HSE06-D3(BJ)//r²SCAN+rVV10 run on silicon (100) surface in the 2×1 reconstruction with one fluorine atom at each end of every dimer, etch step (*Si)2(*SiF)SiF + HF(g) → (*Si)(*SiF)SiF2 + *SiH (HF breaking the Si-Si back bond; doped with As; As in place of a subsurface Si, two bonds from the site), A_cell = 1.18 nm² (remark: not checked against measurements; a state is metallic, and so sensitive to the k-mesh; its electronic state is in doubt) finished: adsorption energy before reaction (negative if bound) = -0.34 eV